{"formula": "β-ZrF4(100)", "case": "reaction Zr* + 4 F* + 4 C2H6(g) → Zr vacancy + Zr(C2H5)4(g) + 4 HF(g) at a top Zr atom (originally bonded to 6 F), 1.54 nm² cell", "xc": "rev-vdW-DF2//r²SCAN+rVV10", "remark": "r2SCAN+rVV10 missed its lab check on which materials etch", "overall reaction energy per atom removed [eV]": 12.66}
{"formula": "fluorinated α-phase Al2O3(0001) with 15.3 F per square nanometre", "case": "reaction Al* + 3 F* + pyridine(g) → Al vacancy + AlF3(py)(g) (py = pyridine) at a top Al atom (originally bonded to 3 O and 3 F), surface unit cell of 1.37 nm²", "xc": "rev-vdW-DF2//r²SCAN+rVV10", "remark": "not checked against measurements", "overall reaction energy per atom removed [eV]": 2.17}
{"formula": "InF3(01-12)", "case": "reaction In* + 3 F* + 2 SiCl4(g) → In vacancy + InFCl2(g) + 2 SiFCl3(g) at a top In atom (originally bonded to 6 F), 1.17 nm² cell", "xc": "RPBE//r²SCAN+rVV10", "remark": "r2SCAN+rVV10 missed its lab check on which materials etch", "overall reaction energy per atom removed [eV]": 1.26}
{"formula": "α-AlF3 (01-12) surface with one additional AlF3 unit on it", "case": "reaction Al* + 3 F* + SiH4(g) → AlHF2(g) + SiH3F(g) at the added Al atom (originally bonded to 5 F), surface unit cell of 1.92 nm²", "xc": "rev-vdW-DF2//r²SCAN+rVV10", "remark": "r2SCAN+rVV10 missed its lab check on which materials etch", "overall reaction energy per atom removed [eV]": 3.27}
{"formula": "LiF (100)", "case": "reaction Li* + F* + SiH4(g) → Li vacancy + LiH(g) + SiH3F(g) at a top Li atom (originally bonded to 5 F), surface unit cell of 1.18 nm²", "xc": "HSE06-D3(BJ)//r²SCAN+rVV10", "remark": "r2SCAN+rVV10 missed its lab check on which materials etch", "overall reaction energy per atom removed [eV]": 5.24}
{"formula": "HfF4(s)", "sg": "C2/c", "case": "etch reaction HfF4(s) + HBr(g) → HfF3Br(g) + HF(g)", "xc": "rev-vdW-DF2//r²SCAN+rVV10", "remark": "only r2SCAN+rVV10 has a lab check's verdict", "overall reaction energy per atom removed [eV]": 2.19}
{"formula": "amorphous GaF3 model", "case": "reaction Ga* + 3 F* + 2 Hacac(g) → Ga vacancy + GaF(acac)2(g) + 2 HF(g) at a top Ga atom (originally bonded to 5 F), surface unit cell of 1.39 nm²", "xc": "HSE06-D3(BJ)//r²SCAN+rVV10", "remark": "r2SCAN+rVV10 missed its lab check on which materials etch; one site of one small amorphous model", "overall reaction energy per atom removed [eV]": 1.72}
{"formula": "LaCl3 (10-10)", "case": "reaction La* + 3 Cl* + TMEDA(g) → La vacancy + LaCl3(TMEDA)(g) (TMEDA = tetramethylethylenediamine) at a top La atom (originally bonded to 8 Cl), surface unit cell of 1.96 nm²", "xc": "r²SCAN+rVV10", "remark": "not checked against measurements", "overall reaction energy per atom removed [eV]": 2.71}